DFT results

At the r2SCAN+D3(BJ) level, an isolated sheet of rhombohedral Bi2SrO4 [R-3m, rhombohedral] (2-layer-thick film) shows an effective mass of electrons of 1.15 m₀.